First-principles data

MnNi3P2 (Pn-3m), double counting: fixed, kelvin: 600 / PBEsol+DMFT at 600 K with a fixed double counting / proportion of states on the magnetic ions at the poorer edge of the DMFT band gap, defined as 0 if the gap is absent or set by a broad band: 0.0 %
Cs3As5O9 (P31m) / PBE / formation energy from the elements: -1.44 eV/atom